MgO (Fm-3m), Hg on Mg's site, charge -1, spin 1/2, about Oh symmetry, nucleus: O with 6 Mg at 2.10 to 2.11 Å, 3.64 Å from the atom with the most spin, mean of 8 alike / HSE / oxygen-17 hyperfine interaction tensor eigenvalue closest to zero: -6.15 MHz / ¹⁷O HFC principal value A_ii (second largest in magnitude): -6.15 MHz / ¹⁷O principal hyperfine coupling constant (largest in magnitude): -7.03 MHz / core-polarization contribution to the ¹⁷O isotropic hyperfine coupling constant: -0.06 MHz
α-alumina, iridium at the aluminum position (IrAl), charge +3, spin 3/2, about C3 symmetry, nucleus: O with 1 Ir at 1.87 Å and 3 Al at 1.93 to 2.12 Å, 1.87 Å from the atom with the most spin, mean of 3 alike / HSE / oxygen-17 hyperfine interaction tensor eigenvalue closest to zero: 8.59 MHz / ¹⁷O HFC principal value A_ii (second largest in magnitude): -8.65 MHz / ¹⁷O principal hyperfine coupling constant (largest in magnitude): -25.3 MHz / core-polarization contribution to the ¹⁷O isotropic hyperfine coupling constant: 13.6 MHz
monoclinic hafnium oxide (P2_1/c), scandium-tin pair (ScHf–SnHf), charge 0, spin 1/2, about C1 symmetry, nucleus: O with 2 Hf at 2.14 to 2.23 Å and 1 Sc at 2.19 Å, with the most spin / HSE / oxygen-17 hyperfine interaction tensor eigenvalue closest to zero: 77.2 MHz / ¹⁷O HFC principal value A_ii (second largest in magnitude): 77.8 MHz / ¹⁷O principal hyperfine coupling constant (largest in magnitude): -289 MHz / core-polarization contribution to the ¹⁷O isotropic hyperfine coupling constant: 104 MHz
quartz (silica) (P3_221), germanium-sulfur pair (GeSi–SO), charge -1, spin 1/2, about C1 symmetry, nucleus: O with 2 Si at 1.61 Å, 3.42 Å from the atom with the most spin / HSE (remark: a lower, rearranged state exists) / oxygen-17 hyperfine interaction tensor eigenvalue closest to zero: -7.23 MHz / ¹⁷O HFC principal value A_ii (second largest in magnitude): -7.26 MHz / ¹⁷O principal hyperfine coupling constant (largest in magnitude): -9.78 MHz / core-polarization contribution to the ¹⁷O isotropic hyperfine coupling constant: 0.38 MHz